Computed values

r2SCAN+rVV10 gives a short-circuited Ir(111)/HfO₂(001)/Ir(111) capacitor with a polar Pca2_1 film (8 cation planes thick, fcc Ir strained to fit the film, abrupt single-domain model, polarization counted from cubic fluorite, planes counted from the interface that the polarization points away from) (remark: not checked against measurements; the electrode is strained by up to 6.4%) a mean Bader charge per cation in cation plane 7 of 2.66 e and a mean Bader charge per cation in cation plane 8 of 2.44 e.
rev-vdW-DF2 predicts that atomic C adsorbed on Si-terminated RhSi(011) (MnP structure type, axes b < a < c) (simulation cell of 1.58 nm² in the surface plane) (remark: not checked against measurements; the surface itself rearranges; at best metastable in rev-vdW-DF2) has an average formation energy per adsorbed species at 10.7 per square nanometre, relative to CH₄ and H₂ in the gas phase of 3.00 eV.
r2SCAN meta-GGA predicts that an In atom (bonded to 6 O; 3.73 Å from the defect) at an O vacancy holding two H (charge 0; as two H on metals; the missing O was bonded to 4 In; nearest metals In at 2.0 Å, In at 2.2 Å, In at 2.3 Å, In at 2.6 Å and In at 3.7 Å) in amorphous In2O3 (remark: not checked against measurements; a learned potential made the glass; with the core hole its sign may differ) has an initial-state In 1s core-level binding energy shift relative to the In average in the defect-free film of 0.21 eV and a ΔEB(In 1s, initial state) with respect to the same site in the defect-free cell of -0.07 eV.
RPBE gives Ni₂Ga₃ [P3̄m1] (remark: not checked against measurements) a Fermi surface area (both spin channels included) of 22.2 Å⁻², a ⟨vF⟩ of 7.51 ×10⁵ m/s and an electronic density of states at the Fermi energy, N(EF) of 0.306 states/(eV atom).
optB88-vdW//rev-vdW-DF2 predicts that the reaction AlH(iPr-amd)* → Al(iPr-amd)* + H* on Al-terminated θ-CuAl2(001) (iPr-amd: N,N'-diisopropylacetamidinate) (remark: the same calculation in rev-vdW-DF2 missed its lab check) has an intrinsic activation energy of the surface step, from the adsorbed reactant of 0.62 eV.
r2SCAN+rVV10 predicts that one Ar atom in p-OSG (SiCOH) with 2 CH3 per 3 Si (cell composition Si₂₇C₁₈O₄₅H₅₄) (static geometry at the minimum-energy site of one simulation cell, centre 2.83 Å from the closest atom of the guest-free glass, closest contact Ar···H = 2.98 Å) (remark: the glass is a bond-switching model) has an Ar Bader charge of 0.00 e, a maximum atomic displacement of the glass of 0.30 Å and a strain energy stored in the glass of 0.01 eV.
rev-vdW-DF2 predicts that the sublimation 1/2 In2(C7H17N2O)2(Me)4(s) → InC9H23N2O(g) (C7H17N2O has SMILES CN(C)CC([O-])CN(C)C) (molecular crystal, space group P-1, 1 formula unit per primitive cell, an ordered model of a disordered crystal) (remark: this method missed its lab check on differences between like compounds) has a ZPE(gas) − ZPE(crystal) of -3.8 kJ mol⁻¹.
HSE06 (relaxed in HSE06) predicts that F on O's site in amorphous In-Zn oxide (In:Zn = 1:2) (Fermi level at the conduction band minimum, against ½F2 and ½O2) (remark: a learned potential made the glass; not checked against measurements; the sites that gave a value needn't be typical; some sites trap no further electrons; some of its traps are shallow in r2SCAN, and may ionise in a larger cell) has a formation energy standard deviation among defect sites, charge -1 of 0.61 eV.
B2GP-PLYP-D3(BJ)//ωB97X-D3(BJ) gives the gas-phase dissociative ionization e⁻ + MgH(NEtMe) → MgH + NEtMe⁺ (rearranged) + 2 e⁻ (remark: not checked against measurements) a 0 K thermochemical threshold energy of 8.16 eV.
HSE06-D3(BJ)//r2SCAN+rVV10 with a ωB97M-V cluster correction predicts that the etch step (*Si)(*SiH)2SiH + H(g) → (*SiH)2SiH2 + *Si• (H• breaking the Si-Si back bond) on Si(110), with one H on each top Si atom (1.25 nm² cell) (remark: not checked against measurements) has a reaction energy ΔEr (product relative to isolated reactants) of -0.93 eV.
HSE06-D3//r2SCAN+rVV10 predicts that HF(ads) on bare α-phase MoO₃(010) (molecularly adsorbed at 0.77 per nm²) (remark: not checked against measurements) has a ΔE_ads (negative means binding) of -0.17 eV.
LAK on r2SCAN geometries gives a Ga atom (bonded to 4 O; 3.02 Å from the defect) at an O vacancy holding one H (charge +1; as H on metal; the missing O was bonded to 2 Ga and 2 Zn; nearest metals Ga at 1.9 Å, Zn at 2.1 Å, Zn at 2.5 Å, Ga at 3.0 Å and Zn at 3.1 Å) in amorphous indium gallium zinc oxide with an atomic ratio of In:Ga:Zn = 1:3:6 (remark: such values missed their lab check; a learned potential made the glass) a C_Q(⁷¹Ga) of 21.7 MHz.
r2SCAN-D4//ωB97X-D3(BJ) predicts that the splitting of a free CuHF molecule into neutral CuF and H fragments (remark: not checked against measurements) has a bond dissociation energy (BDE) at 0 K of 2.12 eV.
scalar-relativistic ωB97M-V gives an isolated neutral Co–Ba atom pair (lowest state found, referenced to the free atoms) (remark: not checked against measurements) an interatomic potential energy U(r) at r = 1.3 Å of 33.11 eV, an interatomic potential energy U(r) at r = 1.4 Å of 20.02 eV, an interatomic potential energy U(r) at r = 1.5 Å of 11.81 eV, an interatomic potential energy U(r) at r = 1.6 Å of 6.762 eV, an interatomic potential energy U(r) at r = 1.8 Å of 2.134 eV and an interatomic potential energy U(r) at r = 2 Å of 0.632 eV.
r2SCAN+rVV10//rev-vdW-DF2 gives the reaction Hf(CH3)2(Cp)* → Hf(CH3)(Cp)* + CH3* on Si-terminated HfSi(210) (axes b < c < a) (remark: the same calculation in rev-vdW-DF2 missed its lab check) an intrinsic activation energy of the surface step, from the adsorbed reactant of 0.89 eV.
rev-vdW-DF2 predicts that the reaction Ni(Cp)* → Ni* + (Cp)* on Al/Ni-terminated NiAl(110) precovered with 2.4 Ni(Cp) per nm² (1.64 nm² cell) (remark: the barrier may be too high, as the path starts above the reactants' lowest state; the saddle has no imaginary mode on a rigid slab; a lower path may have been missed; DFT didn't follow the whole path) has a Ni-C separation at the saddle point for the dissociating bond of 2.09 Å, a Bader charge on the adsorbate in the transition state (net) of -0.83 e and a ZPE difference between transition state and initial state of -0.08 eV.
r2SCAN ΔSCF predicts that a Zn atom (neighbours O at 1.93, 2.02, 2.02 and 2.03 Å; nearest metal In at 2.94 Å; 2.39 Å from the defect) at an O vacancy (charge +2; the missing O was bonded to 2 Ga and 1 Zn; nearest metals Ga at 2.3 Å, Zn at 2.4 Å, Ga at 2.4 Å, Ga at 3.1 Å and In at 3.5 Å) in InGaZnO₄ in the amorphous phase (remark: not checked against measurements; a learned potential made the glass; without the cell's charged background, about 0.2 eV higher per unit of positive charge) has a Zn 2p XPS binding energy shift vs. the mean over Zn atoms in the defect-free film of 0.45 eV.
r2SCAN+rVV10//rev-vdW-DF2 gives an adlayer of NH2 on Si-terminated hexagonal MoSi2(10-11) (1.07 nm² cell) (remark: not checked against measurements; the surface itself rearranges; lies above a mixture of thinner and denser layers in rev-vdW-DF2) an average formation energy per adsorbed species at 5.6 per square nanometre, relative to NH₃ and H₂ in the gas phase of -0.94 eV.
LAK on r2SCAN geometries gives an O atom (bonded to 3 In and 1 Ga at 1.93 to 2.35 Å) (the higher in coupling of 2 such) in amorphous indium gallium zinc oxide with an atomic ratio of In:Ga:Zn = 3:1:1 (quenched, defect-free, sample ID 2) (remark: such values missed their lab check; a learned potential made the glass; the sign means little, as η is near 1) a C_Q(¹⁷O) of 1.01 MHz.
GGA-PBEsol predicts that Al on Ru's site paired with one Ru vacancy in RuAl [Pm-3m] (remark: the same calculation in r2SCAN missed its lab check on diffusion in compounds; uses lower magnetic states in which it wasn't relaxed) has an activation barrier for hopping of 2.44 eV and an activation energy for diffusion (formation + migration), stoichiometric crystal at 300 °C of 5.01 eV.
scalar-relativistic r2SCAN predicts that an isolated pair of neutral Be and Rh atoms (lowest electronic state found, positive if the Rh end is positive) has a dipole moment with the atoms 0.9 Å apart of -2.07 D, a dipole moment with the atoms 1 Å apart of -0.41 D, a dipole moment with the atoms 1.1 Å apart of 0.59 D, a dipole moment with the atoms 1.2 Å apart of 0.86 D, a dipole moment with the atoms 1.3 Å apart of 1.07 D and a dipole moment with the atoms 1.4 Å apart of 1.14 D.
B3LYP-D4/C-PCM predicts that the first intermediate of Si-N bond cleavage by HF₂⁻ in the silicon nitride cluster model Si(OH)₃-N(SiH₃)₂ in aqueous solution (3 further explicit waters, etchant at 1 mol/L, associative path; at this point: adduct) has a length of the Si–N bond to the leaving group of 1.757 Å, a new Si–F bond length of 1.762 Å and an angle between the newly bound group and the leaving group at the reaction center of 90 deg.
r2SCAN+rVV10 predicts that one Pb atom on a substrate-free 1H-WSe₂ single layer with an isolated Se vacancy in the upper atomic plane of Se (landing site when arriving from above, periodic 80-atom sheet) has an absolute HOMO level on the vacuum scale, atom side of -4.92 eV and an energy of the lowest unoccupied state referenced to the atom-side vacuum level of -4.34 eV.
HSE06 on r2SCAN geometries predicts that an H atom (of a hydroxyl; nearest O at 1.025 and 1.49 Å; its O has Zn at 1.99 Å (which has 5 O), Ga at 2.07 Å (5 O), In at 2.24 Å (6 O)) at interstitial H (charge +1; as a hydroxyl; nearest metals Zn at 2.3 Å, In at 2.6 Å, Ga at 2.7 Å, In at 2.7 Å and In at 2.9 Å) in amorphous In-Ga-Zn oxide (In:Ga:Zn = 4:1:1) (remark: such values missed their lab check, which had only other elements; a learned potential made the glass; includes a lasting rearrangement of the glass) has a ²H C_Q of 0.138 MHz and a η (EFG) of 0.06.
ωB97M(2) with measured sublimation enthalpies and rev-vdW-DF2's formation energy of the solid predicts that the reaction 3 Ni(EtCp)2(g) + AlCl3(g) → Ni3Al(s) + 6 cyclo[C(CHCH3)CHCHCHCH](g) + 3/2 H2(g) + 3 HCl(g) (remark: the same calculation in ωB97M-V missed its lab check) has a ΔH_rxn(298 K) of 8.83 eV.
GGA-PBEsol gives w-ZnO:Be with Be at 8.33% of cation sites ((0001) film, εxx = εyy = 0%, single SQS cell (Zn₄₄Be₄O₄₈)) (remark: not checked against measurements) a k_t² of 6.4 %.
LDA + Landauer transport gives the Mn-decorated Σ7(321)/[1̄11] STGB in fcc-Ir (occupying Ir lattice sites, 3.62 solutes per nm²) (remark: the same calculation in r2SCAN missed its lab check on pure metals' clean boundaries; what a magnetic solute adds depends strongly on the functional; may not be converged) a spin-up specific resistance of 1.54 fΩ m² and an AR_↓ of 1.72 fΩ m².
r2SCAN-D4//ωB97X-D3(BJ) predicts that the gas-phase dissociative ionization e⁻ + BCl2(OiPr) → BCl2 + OiPr⁺ (rearranged) + 2 e⁻ (remark: not checked against measurements) has a 0 K thermochemical threshold energy of 11.22 eV.
HSE06-D3(BJ)//r2SCAN+rVV10 with a CCSD(T) cluster correction gives the etch step (*O)SiF3 + PF3(g) → *OPF2 + SiF4(g) (PF3 breaking the last Si-O back bond; once the site has reacted with 2 HF) on amorphous SiO2 with 4.1 OH per nm² (at the Si that starts bonded to F at 1.56, F at 1.57, F at 1.57 and O at 1.60 Å, whose 1.60 Å bond breaks, 1.45 nm² cell) (remark: not checked against measurements; one patch of a glass that a learned potential made; one site of one small amorphous model; the surface is metastable, as it has a lower form) a binding energy of the reactant to the surface (negative if bound) of -0.31 eV, an E(separated products) − E(separated reactants) of 0.35 eV and a ΔE_rxn from isolated reactants to adsorbed products (before desorption) of 0.12 eV.
r2SCAN meta-GGA gives rock salt AlN with Cr on 25% of the cation sites (stress-free, one quasi-random Al36Cr12N48 cell) (remark: the same calculation in HSE06 missed its lab check; an electronic state is unsure) a theoretical electronic band gap (counting any defect levels) of 1.38 eV.
RPBE on rescaled r2SCAN geometries predicts that H at a vacancy trap on the N sublattice of molybdenum mononitride [Pnma] (H coordinated by 6 Mo, vacancy formation energy included, H referenced to H₂ gas and removed N to elemental N) (remark: not checked against measurements; the defect's cell may have distorted, which slightly raises its energy) has an energy of solution ΔE_sol (ZPE not included) of 1.30 eV and a zero-point-corrected dissolution energy (zero-point term from r²SCAN) of 1.30 eV.
PBE0-D3(BJ)//ωB97X-D3(BJ) gives gaseous TiFCl (name: chlorofluorotitanium) an IP_vert of 8.21 eV.